First-principles data

orthorhombic Zn3BeO4 (space group Pmn21), n-type carriers by HSE06 + spin-orbit coupling -> (PF/τ)_max (300 K) 2.3 ×10¹⁰ W/(m K² s), (PF/τ)_max (600 K) 6.5 ×10¹⁰ W/(m K² s), (PF/τ)_max (900 K) 12 ×10¹⁰ W/(m K² s)